Simulation summary

ScAlCO (P63mc)
functional: r2SCAN meta-GGA
mean Bader effective charge QB of Sc: 1.93 e
mean Bader effective charge QB of Al: 2.41 e
mean Bader effective charge QB of C: -2.77 e
mean Bader effective charge QB of O: -1.57 e

Np3(SH)S5 (Cmc21, No. 36)
functional: r2SCAN meta-GGA
mean Bader effective charge QB of Np: 2.01 e
mean Bader effective charge QB of H: 0.08 e
mean Bader effective charge QB of S: -1.02 e